DFT results

Pr3Ge2Si2 (Immm) by DFT-r2SCAN (remark: 4f moments left out) -> total magnetic moment per atom 0.0 Bohr magnetons per atom
Sr$_3$Fe$_2$O$_5$Br$_2$ (#139) by the RPA on the spins' coupling (on r²SCAN+U's orbitals) -> RPA energy difference ΔE = E(AFM) − E(FM) -263 meV per magnetic atom
quadruple perovskite CaCu3Mn4O12 (Im-3) by DFT-r2SCAN -> total magnetic moment per atom 0.5 Bohr magnetons per atom
Rb$_3$Ag$_3$Bi$_2$ (#166) by r²SCAN+rVV10 -> shear modulus G 10 GPa, modulus of elasticity 25 GPa
Ba$_4$FeNbO$_8$ (#65) by DFT-HSE06 -> total magnetic moment per atom 0.0 Bohr magnetons per atom
Hf$_3$Al$_3$C$_5$ (#194) by DFT-r2SCAN -> density 8.60 g cm⁻³, decomposition energy ΔE$_d$ (compound minus competing phases) -4 meV/atom, E$_{coh}$ 6.89 eV atom⁻¹, density of states at the Fermi level 0.07 per eV per atom
Ti3Nb3Sn2 (R32), (10-11) surface by DFT-r2SCAN -> work function 3.6 eV
ZrMoO5 (C2/c), (130) surface by DFT-r2SCAN -> surface energy per unit area 0.6 J m⁻²